DFT results

| crystal | case | theory | remark | bond dissociation energy at 0 K [eV] |
|---|---|---|---|---|
| cleavage of the GeH(OH₂)–H bond in gas-phase GeH₂(OH₂) | - | B2GP-PLYP-D3(BJ)//ωB97X-D3(BJ) | not checked against measurements | 2.91 |
| gas-phase dissociation MeCHO → CH2CHO + H | parent molecule: acetaldehyde | r²SCAN-D4//ωB97X-D3(BJ) | not checked against measurements | 3.81 |